Simulation summary

[r2SCAN] Sm3CoAlS7 in P63, hexagonal: electrons per atom (filled shells, Sm 5d) = 1.8, electrons per atom (filled shells, Co 3d) = 7.4, band centre from the valence band top (filled shells, Co 3d) = -2.45 eV, electrons per atom (filled shells, Al 3p) = 1.6, electrons per atom (filled shells, S 3p) = 4.8, band centre from the valence band top (filled shells, S 3p) = -2.53 eV